Calculated properties

With r2SCAN with HSE06 band edges, we obtain for interstitial Fe in Pb2ZrTiO6 (space group R3m) (remark: further charges may be stable) a (0/+) level relative to the valence band maximum of 3.11 eV and a (0/+) level's depth below the conduction band minimum of 0.78 eV.
With r2SCAN with HSE06 band edges, we obtain for a C(N) center in GeMg2N4Si (space group No. 31) (site 4b, x/a = 0.24, y/b = 0.81, z/c = 0.09) (remark: further charges may be stable) a free-to-bound emission linewidth at 300 K (electron capture in charge state 0) of 0.54 eV.
Calculations on a Sr(Ba) center in Ba2Si (space group No. 62) (growth environment most conducive to this defect, lattice site 4c (0.15, 0.25, 0.58)) with r2SCAN with HSE06 band edges yield a defect formation enthalpy with the Fermi energy at midgap of -0.04 eV.
Calculations on the ordered inverse spinel Mn2O4Ti(100) surface (terminated by half a plane of O, with Mn3Ti beneath, from the bulk band edges) with HSE yield a VBM depth below vacuum of 5.73 eV.